First-principles data

olivine-type CaMnGeO$_{4}$ / r2SCAN+U / max. atomic moment: 4.28 μ_B / magnetization: 0.00 T / ferromagnetic stabilization energy relative to the lowest competing magnetic order: -4 meV per magnetic atom